{"formula": "4H-silicon carbide", "case": "vacancy on the Si sublattice, 4H, q = -2, S = 1, Si(k) site, approx. Cs point group", "xc": "HSE", "remark": "not fully relaxed", "total spin population on the C atoms [electrons]": 1.93, "total spin population on the Si atoms [electrons]": 0.07}
{"formula": "α-quartz silica", "sg": "P3221", "case": "complex of a Sn substitutional on Si and a C substitutional on O, q = +1, S = 1/2, approximately C1 symmetry", "xc": "r²SCAN on HSE06 geometries", "remark": "this charge is never the stable one", "total spin population on the C atoms [electrons]": 0.72, "total spin population on the O atoms [electrons]": 0.21, "total spin population on the Si atoms [electrons]": 0.04, "total spin population on the Sn atoms [electrons]": 0.02}